DFT (LDA) gives the (110) surface plane of white tin (tin) (10.5 Å thick film) a work function of 4.44 eV. Experiment gives Sn (I41/amd) a work function of 4.35 eV.
DFT-PBEsol predicts that the (101̄0) surface plane of hexagonal FePd (iron palladium) (P6₃/mmc, no. 194) (9.2 Å thick film) has a work function of 4.90 eV.
WC gives the (100) surface of D022 VPd3 (I4/mmm) (5.7 Å film) a work function of 4.52 eV.
RPBE gives h-TiAl₂ (100) (7.9 Å thick film) a work function of 4.12 eV.
DFT-PBEsol gives a slab model of the (001) surface of Co₂GaAs (film thickness ~9 Å, plane indexed on the ordered lattice) (remark: doubtful) a work function of 4.59 eV.
DFT-PBE predicts that hcp rhodium metal (0001) (4.4 Å thick film) has a work function of 5.17 eV. As measured, Rh (fcc, Fm-3m) has a work function of 4.75 eV (polycrystal).
DFT-PBEsol gives a slab model of the (100) surface of Ba₂PdO₃ (~10 Å thick, outermost Ba replaced by Pb) a work function of 4.11 eV.
BLYP predicts that tetragonal YTiSi (100) (P4/nmm, no. 129) (6.1 Å thick film) has a work function of 2.64 eV.